DFT results

orthorhombic tantalum niobium silicide (Ta2NbSi6) [C222, #21], +1.6% (100) biaxial strain by revTPSS -> DOS near EF (about ±0.2 eV) 0.392 states/eV per atom, total energy per atom referenced to zero strain 11.01 meV per atom, half-trace of the in-plane stress tensor (compression negative) 7.436 GPa
trigonal titanium molybdenum nitride (Ti2MoN3) [P-3m1, #164], under 3 GPa pressure by DFT-PBEsol -> DOS near EF (about ±0.2 eV) 0.497 states/eV per atom
rhombohedral niobium molybdenum sulfide (NbMoS4) [R3m, #160] by optB88-vdW -> DOS near EF (about ±0.2 eV) 0.454 states/eV per atom
orthorhombic W-Ru-Al compound W3Ru2Al3 [Pmm2, #25] by revTPSS -> DOS near EF (about ±0.2 eV) 0.426 states/eV per atom
hexagonal cobalt germanide (Co3Ge2) [P-6m2, #187], ε_[0001] = +1.5%, uniaxial by DFT (LDA) -> DOS near EF (about ±0.2 eV) 1.081 states/eV per atom, spin polarization near EF -33.31 %, maximum spin magnetic moment on a single atom 0.565 μB
orthorhombic Co-Al compound CoAl4 [Ccce, #68] by DFT-r2SCAN -> DOS near EF (about ±0.2 eV) 0.629 states/eV per atom
L12 Ni3Ge by MS2 (remark: doubtful) -> DOS near EF (about ±0.2 eV) 0.542 states/eV per atom
β-NiMn by DFT-PBE -> DOS near EF (about ±0.2 eV) 0.716 states/eV per atom, ⟨vF⟩ 3.643 10⁵ m/s, spin polarization near EF -50.90 %, maximum spin magnetic moment on a single atom 3.854 μB